1. Mg₆Pd₂Al [#164]: TM energy of formation -0.26 eV/atom
2. L12 Pt₃Ge: rev-vdW-DF2 volume 15.6 Å³/atom
3. Mn₂FeZn [#123]: GGA-PBEsol energy of formation 0.15 eV/atom
4. SrZn₂O₃ [#71]: r²SCAN+D4 (remark: without LO-TO splitting) top optical phonon 593 cm-1
5. Rb₂SCl₄IBr [#107]: DFT-LDA (remark: doubtful: it relaxed to a cell whose proportions differ from the given one's by over 8%) volume 26.7 Å³/atom
6. Ta₂Rh [#140]: vdW-DF-C09 density of states within about 0.2 eV of the Fermi level 0.731 states/eV per atom
7. NaCl-type mercuric oxide: RPA@r²SCAN energy of formation -0.27 eV/atom; vs experiment: HgO (red, Pnma): formation enthalpy -90.8 kJ/mol (298.15 K)
8. Mo₂PtNi [#139]: PET-OMat-S (machine-learned potential) volume 14.3 Å³/atom
9. FeRhAl₂ [#123]: r2SCAN meta-GGA volume 12.3 Å³/atom
10. ZnC4H4O4 [C2]: r2SCAN meta-GGA calculated band gap 5.53 eV
11. double perovskite Ba₂YSbO₆ [#225]: GGA-PBEsol volume 14.8 Å³/atom
12. ZrNiCuSi2 [I-4m2], +2.4% uniaxial strain along [100]: SevenNet-l3i5 (machine-learned potential) lowest optical phonon at the zone centre (negative if imaginary) 133.9 cm⁻¹
13. CsCl-type rhodium aluminide: GGA-PBEsol reflectance at 589 nm 45.77 %, refractive index at 589 nm 2.885, extinction coefficient at 589 nm 2.487, extinction coefficient at 193 nm 1.801
14. ordered Cd₀.₄Hg₀.₆S₀.₆Se₀.₄ [#44], +1.2% (001) biaxial strain: Stillinger-Weber (force field) volume 26.4 Å³/atom
15. Ca₂CdO₃ [#71]: r²SCAN+D3(BJ)-ATM energy of formation -2.34 eV/atom
16. AuCuIn2Se4 [I-4]: HSE06 hybrid DFT volume 26.1 Å³/atom
17. Ba₂Mg₃Ge [#166]: GGA-PBEsol volume 28.8 Å³/atom
18. AlGaSe5 [I-4]: r²SCAN+D3(BJ)-ATM energy of formation -0.56 eV/atom
19. LaCoAl [#12]: r2SCAN meta-GGA density 6.172 g/cm³, mean distance to the nearest neighbour 2.483 Å, lattice constant a 11.43 Å, lattice constant b 4.490 Å, lattice constant c 4.923 Å, β of the conventional cell 106.7 °
20. BaZnGa₃ [#107]: r²SCAN+SOC volume 22.1 Å³/atom
21. ordered HgSn₀.₅Si₀.₅Sb₂ [#82]: SevenNet-0 (machine-learned potential) lowest optical phonon at the zone centre (negative if imaginary) 24.19 cm⁻¹
22. ordered Cs₀.₅K₀.₅Br₀.₅I₀.₅ [#160]: r2SCAN meta-GGA lattice constant a 5.055 Å, lattice constant c 25.24 Å, density 3.378 g/cm³, mean distance to the nearest neighbour 3.498 Å, mean distance from Br to its 6 nearest neighbours 3.521 Å
23. RbLiCdS2 [P3m1]: MS1 energy of formation -1.10 eV/atom
24. CoPtSi₄ [#166]: r2SCAN meta-GGA resistivity times mean free path, ρλ (along c) 23.46 10⁻¹⁶ Ω m²
25. VIn3O4Cl4 [Fmm2]: r²SCAN+D3(BJ) (remark: doubtful) hole mass (harmonic mean over directions) 3.310 m_e
26. CoPt₇Ge₂ [#8]: HSE06 hybrid DFT net moment 0.28 μB/atom
27. ordered Al₀.₇₅In₀.₂₅As₀.₂₅Sb₀.₇₅ [#8]: GGA-PBEsol bulk modulus 55 GPa
28. L10 iron platinum [#123], under 3 GPa pressure: r2SCAN meta-GGA change in volume -1.307 %
29. AlZrSiN [P63mc], on the lattice of AlTiSiN: r2SCAN meta-GGA calculated band gap 0.00 eV
30. silicon (Si) [#12], under uniaxial strain of -1% in the [100] direction: r2SCAN meta-GGA energy relative to the unstrained cell 0.842 meV/atom, uniaxial stress, positive in tension -1.283 GPa
31. CsCl₂ [#12]: PET-OMat-S (machine-learned potential) (remark: without LO-TO splitting) top optical phonon 340 cm-1
32. MoIr₂Cu [#123]: HSE06 hybrid DFT calculated band gap 0.00 eV